Calculated properties

## monoclinic La3Ni4Ga2 (C2/m)
r2SCAN+rVV10 results
total magnetic moment per atom: 0.0 μ_B/atom

## cubic FeCo4Al3 (Im-3m)
revTPSS results
total magnetic moment per atom: 0.6 μ_B/atom

## cubic BaSrMgWO6 (F-43m)
r²SCAN results
total magnetic moment per atom: 0.0 μ_B/atom

## CuAu3 (Pm-3m)
r²SCAN results
total magnetic moment per atom: 0.0 μ_B/atom